Calculated properties

[ωB97M-V//PBE0-D3(BJ)] the gas-phase reaction Zn(NH2)2 → Zn(NH2) + NH2 (remark: not checked against measurements): bond dissociation enthalpy at 298 K = 358.1 kJ/mol, G(products) − G(reactants) at 298 K and 1 bar = 313 kJ/mol, G(products) − G(reactants) at 500 K and 1 bar = 282 kJ/mol, G(products) − G(reactants) at 700 K and 1 bar = 252 kJ/mol
[r2SCAN-D4//PBE0-D3(BJ)] the gas-phase reaction ZnMe(Me-amd) → ZnMe + Me-amd, Me-amd: N,N'-dimethylacetamidinato (remark: not checked against measurements): bond dissociation enthalpy at 298 K = 334.5 kJ/mol
[ωB97M-V//PBE0-D3(BJ)] gas-phase reaction PMe2(OH) → PMe2 + OH (remark: not checked against measurements): bond dissociation enthalpy at 298 K = 408.5 kJ/mol, G(products) − G(reactants) at 298 K and 1 bar = 362 kJ/mol, G(products) − G(reactants) at 500 K and 1 bar = 330 kJ/mol, G(products) − G(reactants) at 700 K and 1 bar = 299 kJ/mol
[r2SCAN-D4//PBE0-D3(BJ)] the gas-phase reaction ScEt3 → ScEt2 + Et (remark: not checked against measurements): bond dissociation enthalpy at 298 K = 267.4 kJ/mol
[ωB97M(2)//PBE0-D3(BJ)] gas-phase reaction Ti(NMe2)4 → Ti(NMe2)3 + NMe2 (remark: not checked against measurements): bond dissociation enthalpy at 298 K = 342.7 kJ/mol
[CCSD(T)//PBE0-D3(BJ)] gas-phase reaction AlH2(SH) → AlH2 + SH (remark: not checked against measurements): bond dissociation enthalpy at 298 K = 402.2 kJ/mol
[ωB97M(2)//PBE0-D3(BJ)] gas-phase reaction Zn(acac)2(NCMe) → Zn(acac)2 + MeCN, NCMe: acetonitrile, acac: acetylacetonato (remark: not checked against measurements; a ligand is only loosely held): bond dissociation enthalpy at 298 K = 21.3 kJ/mol
[CCSD(T)//PBE0-D3(BJ)] gas-phase reaction BCl2(OSiMe3) → BCl2 + OSiMe3 (remark: not checked against measurements): bond dissociation enthalpy at 298 K = 632.8 kJ/mol